r²SCAN predicts that a Ga DB (As_2O back-bonded) near Al2O3/GaAs(001) with Ga termination (0.8 Å into the GaAs from interface 1, the upper cation-terminated (001) face of GaAs against Al2O3, total charge 0, reaction: Ga-H + H′2 → Ga-H′ + HH′) (remark: one path at one site in one model; not checked against measurements) has an energy of the final state relative to the neutral passivated site alone and H2 in the gas of 0.66 eV.